Task: estimate the transition-state theory on r2SCAN+rVV10 result for the reaction EtOH → OEt* + H* (by O-H scission; EtOH = ethanol) on amorphous Ta2O5 with 4.7×10¹⁴ OH/cm² (cell footprint 1.27 nm², gas pressure set to 10 Pa) (remark: this method missed its lab check on sticking probabilities; a lower path may exist; one patch of a glass that a learned potential made; the slab has a lower form; with estimated vibrations).
Answer: log10 of the pre-exponential factor for the reaction from the adsorbed state in s⁻¹ at 250 °C 12.5 and log10 k_fwd (k_fwd in s⁻¹, adsorbed reactant) at 250 °C 6.5

Task: estimate the transition-state theory on r2SCAN+rVV10 result for the reaction O-H* + Ru(chd)(CO)3 → O-Ru(CO)3(chd·H)* (Ru(chd)(CO)3 = tricarbonyl(1,3-cyclohexadiene)ruthenium) at a full inhibitor layer of bis(dimethylamino)dimethylsilane (bound by SiMe2(NMe2)2 + H* → SiC4H12N* + C2H7N; 2.1 per nm²) on amorphous SiO2 with 4.1×10¹⁴ OH/cm² (cell footprint 1.45 nm², gas pressure set to 10 Pa) (remark: not checked against measurements; from a constrained structure, not a true saddle; one patch of a glass that a learned potential made; the slab has a lower form; with estimated vibrations).
Answer: log10 of the pre-exponential factor for the reaction from the adsorbed state in s⁻¹ at 250 °C 12.5 and log10 k_fwd (k_fwd in s⁻¹, adsorbed reactant) at 250 °C -29.7

Q: What does transition-state theory on r2SCAN+rVV10 give for the reaction HfCp2Cl2 → Hf(C5H5)2Cl* + Cl* (HfCp2Cl2 = dichlorobis(cyclopentadienyl)hafnium) at a full inhibitor layer of acetic acid (bound by AcOH → C2H3O2* + ½ H2; 6.7 per nm²), less one molecule per cell, on bare Cu(111) slab (cell footprint 1.48 nm², gas pressure set to 10 Pa) (remark: not checked against measurements; the inhibitors move aside, over an unknown barrier; with estimated vibrations)?
A: The log10 of the pre-exponential factor for the reaction from the adsorbed state in s⁻¹ at 250 °C is 12.6 and the log10 k_fwd (k_fwd in s⁻¹, adsorbed reactant) at 250 °C is -2.7.

Task: estimate the transition-state theory on r2SCAN+rVV10 result for the reaction O-H* + HfCp(NMe2)3 → O-Hf(C5H5)(NMe2)2* + HNMe2 (HfCp(NMe2)3 = (cyclopentadienyl)tris(dimethylamido)hafnium) at a full inhibitor layer of butylphosphonic acid (bound by BuPO3H2 + OH* → PC4H10O3* + H2O; 3.3 per nm²) on amorphous HfO2 with 6.7×10¹⁴ OH/cm² (cell footprint 1.19 nm², gas pressure set to 10 Pa) (remark: not checked against measurements; from a constrained structure, not a true saddle; one patch of a glass that a learned potential made; with estimated vibrations).
Answer: log10 of the pre-exponential factor for the reaction from the adsorbed state in s⁻¹ at 250 °C 8.1 and log10 k_fwd (k_fwd in s⁻¹, adsorbed reactant) at 250 °C -37.5

Q: What does transition-state theory on r2SCAN+rVV10 give for the reaction Hf(OtBu)4 → Hf(OtBu)3* + OtBu* (Hf(OtBu)4 = tetrakis(tert-butoxo)hafnium) at a full inhibitor layer of ethanol (bound by EtOH → C2H5O* + ½ H2; 5.7 per nm²), less one molecule per cell, on bare Ru(0001) (1.57 nm² cell, gas at 10 Pa) (remark: not checked against measurements; from a constrained structure, not a true saddle; the inhibitors move aside, over an unknown barrier; with estimated vibrations)?
A: The log10 of the pre-exponential factor for the reaction from the adsorbed state in s⁻¹ at 250 °C is 11.8 and the log10 k_fwd (k_fwd in s⁻¹, adsorbed reactant) at 250 °C is -18.2.

Q: What does transition-state theory on r2SCAN+rVV10 give for the reaction [C4H10O3Si]H* + MoCl5 → [C4H10O3Si]MoCl4* + HCl at a full inhibitor layer of butyltrihydroxysilane (bound by Si(nBu)(OH)3 + OH* → SiC4H11O3* + H2O; 3.6 per nm²), less one molecule per cell, on amorphous Al2O3 with 7.2×10¹⁴ OH/cm² (cell footprint 1.11 nm², gas pressure set to 10 Pa) (remark: not checked against measurements; one patch of a glass that a learned potential made; the reference layer relaxed to a lower form; the slab has a lower form; with estimated vibrations)?
A: The log10 of the pre-exponential factor for the reaction from the adsorbed state in s⁻¹ at 400 °C is 13.2 and the log10 k_fwd (k_fwd in s⁻¹, adsorbed reactant) at 400 °C is 6.3.

Q: What does transition-state theory on r2SCAN+rVV10 give for the reaction BuSH → C4H9* + S* + H* (in which further bonds part too; BuSH = butanethiol) on bare W(110) (1.13 nm² cell, gas at 10 Pa) (remark: this method missed its lab check on sticking probabilities; a lower path may exist; with estimated vibrations)?
A: The log10 of the pre-exponential factor for the reaction from the adsorbed state in s⁻¹ at 250 °C is 13.3 and the log10 k_fwd (k_fwd in s⁻¹, adsorbed reactant) at 250 °C is 5.1.

Task: estimate the transition-state theory on r2SCAN+rVV10 result for the reaction C3H9Si* + H2O → C3H10OSi + H* at a full inhibitor layer of (dimethylamino)trimethylsilane (bound by SiMe3(NMe2) + H* → SiC3H9* + C2H7N; 3.4 per nm²) on amorphous TiO2 with 4.1×10¹⁴ OH/cm² (cell footprint 1.46 nm², gas pressure set to 10 Pa) (remark: this method missed its lab check on layers' densities and losses; one patch of a glass that a learned potential made; with estimated vibrations).
Answer: log10 of the pre-exponential factor for the reaction from the adsorbed state in s⁻¹ at 250 °C 11.4 and log10 k_fwd (k_fwd in s⁻¹, adsorbed reactant) at 250 °C -0.3

Q: What does transition-state theory on r2SCAN+rVV10 give for the reaction Ru(tmm)(CO)3 → C7H5O3Ru* + H* (by C-H scission, and then H2O leaves to the gas; Ru(tmm)(CO)3 = tricarbonyl(trimethylenemethane)ruthenium) at a full inhibitor layer of acetic acid (bound by AcOH + OH* → C2H3O2* + H2O; 5.7 per nm²), less one molecule per cell, on model of the native oxide film on cobalt, wurtzite CoO(0001) with bridging OH at a surface density of 5.7 nm⁻² (cell footprint 1.40 nm², gas pressure set to 10 Pa) (remark: not checked against measurements; from a constrained structure, not a true saddle; the highest top is that of the by-product's leaving; the true top may be higher; with estimated vibrations)?
A: The log10 of the pre-exponential factor for the reaction from the adsorbed state in s⁻¹ at 250 °C is 12.9 and the log10 k_fwd (k_fwd in s⁻¹, adsorbed reactant) at 250 °C is -5.7.

Task: estimate the transition-state theory on r2SCAN+rVV10 result for the reaction N-H* + SiH2(NEt2)2 → N-SiH(NEt2)2* + H2 (SiH2(NEt2)2 = bis(diethylamino)silane) on amorphous Si3N4 with 4.3×10¹⁴ cm⁻² NH2 and 4.3×10¹⁴ cm⁻² NH (cell footprint 2.33 nm², gas pressure set to 10 Pa) (remark: this method missed its lab check on sticking probabilities; its edge-sharing tetrahedra may be unusually reactive; one patch of a glass that a learned potential made; the slab has a lower form; with estimated vibrations).
Answer: log10 of the pre-exponential factor for the reaction from the adsorbed state in s⁻¹ at 250 °C 12.1 and log10 k_fwd (k_fwd in s⁻¹, adsorbed reactant) at 250 °C -1.1

Task: estimate the transition-state theory on r2SCAN+rVV10 result for the reaction MoO2Br2 → MoO2Br* + Br* on hydroxylated m-ZrO2(-111) with 4.5 × 10¹⁴ bridging OH/cm² (cell footprint 1.33 nm², gas pressure set to 10 Pa) (remark: this method missed its lab check on sticking probabilities; an approximate top, which may be no true saddle; an unconfirmed saddle; includes a rearrangement of the surface; the adsorbed molecule has a nearly broken bond; with estimated vibrations).
Answer: log10 of the pre-exponential factor for the reaction from the adsorbed state in s⁻¹ at 250 °C 12.0 and log10 k_fwd (k_fwd in s⁻¹, adsorbed reactant) at 250 °C 11.4

Task: estimate the transition-state theory on r2SCAN+rVV10 result for the reaction pyridine → C5H4N* + H* (by C-H scission, with the H going to the surface's N) on bare TiN(100) (1.16 nm² cell, gas at 10 Pa) (remark: this method missed its lab check on sticking probabilities; its electronic state is in doubt; with estimated vibrations).
Answer: log10 of the pre-exponential factor for the reaction from the adsorbed state in s⁻¹ at 250 °C 14.2 and log10 k_fwd (k_fwd in s⁻¹, adsorbed reactant) at 250 °C 1.6